Simulation summary

HfO₂ (hafnium oxide) (space group Pca2₁), strontium–vacancy defect pair (Sr_Hf–V_O) by DFT-HSE06 (remark: the host may rearrange around Sr_Hf–v_O(+2); shallow levels aren't counted) => highest thermodynamically stable charge state 2 e